Calculated properties

compound, space group, case, functional, remark, specific surface energy [J/m^2]
(221) AsCoS surface, "P2_13, #198", treated as non-magnetic, r²SCAN, may be polar, 1.54
Mo2BC, Cmcm, (101) surface, r²SCAN, -, 1.88